Calculated properties

According to Boltzmann transport at a constant relaxation time (r2SCAN's bands fitted to HSE06's, with spin-orbit coupling), Bi2 O1 Sr3 in Cmcm has a S (undoped, T = 300 K) of 2 uV/K, an n-type conductivity mass at 300 K and a doping level of 10²⁰ cm⁻³ of 0.79 m_e, an n-type Seebeck coefficient S (CRTA, n = 10²⁰ cm⁻³, T = 300 K) of 3 uV/K, a conductivity effective mass at a hole concentration of 10²⁰ cm⁻³ and 300 K of 0.81 m_e, a p-type Seebeck coefficient S (CRTA, p = 10²⁰ cm⁻³, T = 300 K) of 2 uV/K and a complexity factor (p-type, 10²⁰ carriers/cm³, 300 K) of 1.0. At the Boltzmann transport at a constant relaxation time (r2SCAN's bands fitted to HSE06's, with spin-orbit coupling) level, Bi1 Cu1 Se1 Te1 in R3m (temperature: 300, bands: hse06) shows a S (undoped, T = 300 K) of -102 uV/K. According to a constant relaxation time in r2SCAN with spin-orbit coupling, SbS in P-3m1 (temperature: 300) has a S (undoped, T = 300 K) of -61 uV/K.